DFT results

[r²SCAN with HSE06 band edges] SrAl2O4 (P21), F on O's site, site 2a at 0.1 0.51 0.73: (-/+) charge transition level above the VBM = 5.30 eV, (-/+) charge transition level below the CBM = 0.66 eV